According to LAK on r²SCAN geometries, an O atom (bonded to 3 Ga; 3.47 Å from the defect) at interstitial H (charge -1; as a hydroxyl; nearest metals Ga at 2.7 Å, In at 2.7 Å, In at 2.8 Å, In at 2.9 Å and In at 3.1 Å) in amorphous 2:2:1 indium-gallium-zinc oxide (remark: such values missed their lab check; a learned potential made the glass; metals trap two of the electrons, and in HSE06 such forms are almost never as stable as charge +1) has a ¹⁷O C_Q of 3.36 MHz.

At the r²SCAN+rVV10 level, a rutile TiO2 supercell (8 formula units) containing 1 oxygen vacancy and 2 Ga substituting for Ti (coherent epitaxial (101) film on SnO2, most stable of the arrangements tested, P1 structure) (remark: not checked against measurements; for one orientation of the dopants) shows an effective coordination number (ECoN) of Ti of 5.2, a maximum deviation of titanium from its ideal crystallographic position of 0.34 Å and a maximum deviation of oxygen from its ideal crystallographic position of 0.25 Å.

According to HSE06 on r²SCAN geometries, an O atom (bonded to 3 In; 3.35 Å from the defect) at interstitial H (charge +1; as a hydroxyl; nearest metals In at 2.6 Å, In at 2.6 Å, In at 2.9 Å, Ga at 3.1 Å and In at 3.1 Å) in low-density amorphous InGaZnO4 (5.24 g/cm³) (remark: such values missed their lab check; a learned potential made the glass) has a ¹⁷O C_Q of 6.10 MHz.

According to ωB97M-V//ωB97X-D3(BJ), the gas-phase ion-pair formation e⁻ + GaCl2(NEtMe) → GaCl(NEtMe)⁺ + Cl⁻ + e⁻ (remark: not checked against measurements) has a thermodynamic energy threshold E_thr at 0 K of 7.68 eV.